Simulation summary

| formula | case | functional | remark | shortest C–H bond length [Å] | largest bond length d(C–H) [Å] | bond length d(C-C) [Å] | internuclear distance of the carbon-gallium bond [Å] | carbon–molybdenum bond distance to the surface [Å] | height h above the top non-H atom of the adsorbate-free slab [Å] |
|---|---|---|---|---|---|---|---|---|---|
| bare Mo(110) surface | C atom (in C4H10Ga; bonded to 2 H, C and Ga, and to Mo of the surface) of reacted GaEt3 (split into C4H10Ga (on Mo) and C2H5 (on Mo)), coverage 0.89 per nm² | r2SCAN+rVV10 | other products may be lower | 1.09 | 1.15 | 1.52 | 2.22 | 2.34 | 2.6 |